When a shorted capacitor of tetragonal (P4mm) BaTiO3 (001) between Pt(001) electrodes (17 cation planes thick, ending in BaO, fcc Pt strained to fit the film, abrupt single-domain model, with La in place of all the outermost cations at its top interface, polarized away from the top interface, reached by spontaneous reversal from the opposite polarity, planes counted from the interface that the polarization points away from) is calculated with r²SCAN+rVV10 (remark: not checked against measurements), the cation–anion polar displacement along the film normal in cation plane 7 is 0.14 angstrom, the cation–anion polar displacement along the film normal in cation plane 8 is 0.15 angstrom, the cation–anion polar displacement along the film normal in cation plane 9 is 0.13 angstrom, the cation–anion polar displacement along the film normal in cation plane 10 is 0.15 angstrom, the cation–anion polar displacement along the film normal in cation plane 11 is 0.13 angstrom and the cation–anion polar displacement along the film normal in cation plane 12 is 0.15 angstrom.

We ran r²SCAN+rVV10 on a w-Al₀.₆₇Sc₀.₃₃N(0001) capacitor (W(110) electrodes, shorted, V = 0) (8 cation planes thick, ordered alloy with zigzag chains of the rarer cation, bcc W strained to fit the film, abrupt single-domain model, with 2/3 N added for each outermost cation at its top interface, polarized toward the top interface, planes counted from the interface that the polarization points away from) (remark: not checked against measurements) and found that its cation–anion polar displacement along the film normal in cation plane 7 is 0.54 angstrom and its cation–anion polar displacement along the film normal in cation plane 8 is 0.58 angstrom.

When a wurtzite Al₀.₆₇Sc₀.₃₃N(0001) film sandwiched between Ti-terminated TiN(111) electrodes under short-circuit conditions (8 cation planes thick, ordered alloy with zigzag chains of the rarer cation, rock-salt TiN strained to fit the film, abrupt single-domain model, with Hf in place of all the outermost cations at its top interface, polarized away from the top interface, planes counted from the interface that the polarization points away from) is calculated with r²SCAN+rVV10 (remark: not checked against measurements; the electrode is strained by up to 5.6%), the cation–anion polar displacement along the film normal in cation plane 7 is 0.53 angstrom and the cation–anion polar displacement along the film normal in cation plane 8 is 0.56 angstrom.